Calculations on Bi2HgF12 in P-1 with r²SCAN+rVV10 yield an electron effective mass m* (in-plane) of 0.68 m0, an electron density-of-states effective mass of 0.67 m0, an effective density of states in the conduction band at 300 K of 1.4e+19 cm^-3, a gap to the next-higher conduction band of 1.05 eV, an effective mass (holes) of 14 m0 and an effective hole mass in the layer plane of 11 m0.

With r2SCAN, we obtain for rubidium hydroxide in P2_1/m, monoclinic a nearest-neighbour bond length d(O–H) of 0.96 Å and a nearest-neighbour bond length d(Rb–O) of 2.79 Å.

Calculations on Nb1 O4 Ti1 in P-1, triclinic with r²SCAN+U yield a C44 of 75.7 GPa, a C55 of 69.1 GPa, a C66 of 98.5 GPa, a C14 of 2.9 GPa, a C15 of 10.4 GPa and a C16 of -2.5 GPa.

Calculations on Ag1 As1 O4 Zn1 in I-4, tetragonal with r²SCAN shifted to the HSE06 gap yield a direct absorption edge (α = 1 μm⁻¹) of 3.49 eV, a theoretical absorption onset relative to the band gap of 0.69 eV, a direct absorption edge (α = 10 μm⁻¹) of 4.91 eV, an absorption coefficient at 589 nm from direct transitions of 0.00 per μm and a theoretical maximum power conversion efficiency of a 0.5 μm thick solar cell from direct absorption of 1.0 %.

Calculations on SrCa4Cu2N4 in P4/ncc with r2SCAN yield an effective mass of electrons of 0.85 m0.

With r²SCAN shifted to the HSE06 gap, we obtain for yttrium orthoscandate in Imma, orthorhombic a n_∞ of 2.01, an electronic contribution to the dielectric constant of 4.03, a refractive index at 589 nm of 2.04, a birefringence in the long-wavelength limit of 0.053, an optical anisotropy Δn (589 nm) of 0.053 and an Abbe number V_d of 40.

Calculations on Au1 Mg4 Sn1 in Pnma, orthorhombic with r2SCAN yield a nearest-neighbour bond length d(Mg–Au) of 2.71 Å and a nearest-neighbour bond length d(Mg–Sn) of 2.91 Å.

Calculations on distrontium stannate in P4_2/ncm, tetragonal with r2SCAN yield a basal-plane hole effective mass of 6.9 m0 and a m_h* along c of 3.3 m0.